First-principles data

At the ωB97M-V/SMD//B3LYP-D4 with no outer waters level, Au(C3H4N2)(H2O)⁺ (aq) (linear, singlet, ligand bound by 1 ring N, protonated at ring N; ligand, in any protonation state: imidazole) shows a Wiberg bond order of the Au–N(ring) bond of 0.47 and a Wiberg bond index for Au–O(aqua) of 0.28.